DFT results

Hf2 S2 Se3 Te1 V1 (Cm) by r2SCAN meta-GGA → density of states within about 0.4 eV of the Fermi level 0.313 states/eV per atom, spin polarisation near the Fermi level 52.51 %, largest spin moment on one atom 1.375 μB
As1 Hf2 Si1 Te2 (P$\bar{4}$m2) by r2SCAN+D3(BJ) → density of states within about 0.4 eV of the Fermi level 0.223 states/eV per atom
Al3 Fe4 Ge1 (Im$\bar{3}$m) by HSE06 hybrid DFT → density of states within about 0.4 eV of the Fermi level 0.200 states/eV per atom, spin polarisation near the Fermi level -33.93 %, largest spin moment on one atom 0.801 μB
Ga3 Mg2 Si1 Y6 (I4mm), -1.6% biaxial strain in the (001) plane by r2SCAN meta-GGA → density of states within about 0.4 eV of the Fermi level 0.588 states/eV per atom, energy relative to the unstrained cell 3.014 meV/atom, mean in-plane stress, positive in tension -1.082 GPa
S2 Te4 Ti3 (P1) by rVV10 → density of states within about 0.4 eV of the Fermi level 0.767 states/eV per atom, highest zone-centre vibration of the computed cell 344.7 cm⁻¹
rocksalt CdSe by r2SCAN+SOC → density of states within about 0.4 eV of the Fermi level 0.240 states/eV per atom
Ca1 Co1 Cu1 La1 (C2) by r2SCAN+rVV10 → density of states within about 0.4 eV of the Fermi level 0.720 states/eV per atom
Fe8Co2InSn (I4/mmm) by DFT-LDA → density of states within about 0.4 eV of the Fermi level 1.123 states/eV per atom, spin polarisation near the Fermi level -34.98 %, largest spin moment on one atom 2.550 μB
InCuTe2 (P-421m), on the lattice of ScCuTe2 by TM → density of states within about 0.4 eV of the Fermi level 0.387 states/eV per atom
Pt6 Sc4 Ti1 V1 (C2/m) by DFT (PBEsol) → density of states within about 0.4 eV of the Fermi level 0.795 states/eV per atom, spin polarisation near the Fermi level 8.16 %, shear modulus (Hill average) 40.69 GPa, Young's modulus (Hill average) 112.6 GPa, largest spin moment on one atom 2.252 μB, Poisson's ratio (Hill average) 0.384
Ti$_{3}$C$_{2}$Si MAX phase by DFT (PBEsol) → density of states within about 0.4 eV of the Fermi level 0.305 states/eV per atom
Cu3AsSe3S (R3m) by HSE06 hybrid DFT → density of states within about 0.4 eV of the Fermi level 0.197 states/eV per atom, energy of mixing from Cu3AsS4 and Cu3AsSe4 in the P-43m structure 5.491 meV/atom
Al5 In1 P4 Sb2 (P3m1) by PBEsol+D3(BJ) → density of states within about 0.4 eV of the Fermi level 0.110 states/eV per atom
Au1 Li1 (P4/mmm), 3 + 3 superlattice by SCAN → density of states within about 0.4 eV of the Fermi level 0.251 states/eV per atom
P3 Sb1 Si4 Ta2 V2 (I4mm) by BEEF-vdW → density of states within about 0.4 eV of the Fermi level 0.291 states/eV per atom, energy of mixing from TaVSi2Sb2 and TaVSi2P2 in the P4mm structure 82.48 meV/atom
Ti4PtS5Se5 (P3m1) by r2SCAN+rVV10 → density of states within about 0.4 eV of the Fermi level 0.264 states/eV per atom